First-principles data

The (110) surface of LaPSe (Pnma) (10.3 Å film) was studied in HISS+SOC, where its ionization potential equals 4.33 eV.